Calculated properties

4H-SiC, vanadium-for-Si substitution next to a vacant C site by HSE -> double acceptor level (1-/2-) above E_v 2.54 eV, double acceptor level (1-/2-) below E_c 0.60 eV
beta-GeSe2 (P21/c), interstitial Ge by HSE (remark: further charges may be stable) -> transition level (2+/0) above E_v 1.17 eV, transition level (2+/0) below E_c 1.34 eV
Ba2InGaO5 (Imma, orthorhombic), H interstitial defect, growth conditions most conducive to defect formation by r²SCAN with HSE06 band edges -> ΔE_f(q = +1) with the Fermi energy at the VBM -0.96 eV, ΔE_f(q = -1) with the Fermi energy at the VBM 3.68 eV
Ag3SbSe2S2 (C2, monoclinic), Er-for-Ag substitution, 2a position with (x, y, z) = (0, 0, 0) by r²SCAN+rVV10 with HSE06 band edges (remark: further charges may be stable) -> zero-phonon energy for electron capture at a centre of charge +1 0.57 eV, reorganisation energy λ for electron capture by a centre of charge +1 0.48 eV, average vibrational quantum for electron capture by a centre of charge +1 17 meV, classical barrier for nonradiative electron capture in the +1 charge state 0.00 eV
Y2Pt (Pnma, orthorhombic), one platinum and one yttrium atom with their lattice sites swapped, charge: 0 by r²SCAN -> energy cost of swapping two nearby atoms 3.52 eV
AgNO3 (R3c), (11-20) surface, ending in O over O and O, from the bulk band edges by HSE -> valence band maximum below the vacuum level 7.82 eV
GdCu4In (F-43m), (111) surface, ending in Gd over Cu by r²SCAN -> vacuum work function 2.83 eV
(110) SrP3 surface (C2/m, monoclinic), outermost layer Sr, subsurface P by r²SCAN -> γ_surf 0.77 J/m2
PrInO3 perovskite, Cl-for-O substitution, direct coordinates 0.45 0.25 0.62, Wyckoff symbol 4c by r²SCAN with HSE06 band edges (remark: 4f levels left out) -> donor level (1+/0) above E_v 4.19 eV, donor level (1+/0) below E_c 0.01 eV
URuSb2 (P4/nmm), (101) surface, ending in Sb over RuSb by r²SCAN -> tensile surface stress τ averaged over in-plane directions 1.4 N/m
Mg2(SeO3)F2 (Pnma, orthorhombic) by r²SCAN with HSE06 band edges (remark: only lower bounds) -> p-type pinning energy E_pin(p) − E_VBM 1.03 eV, n-type Fermi-level limit below the conduction band edge 2.15 eV
MgHg2CdTe4 (I-42m, tetragonal), Al-for-Mg substitution by HSE -> donor level (1+/0) above E_v 1.11 eV, donor level (1+/0) below E_c 0.00 eV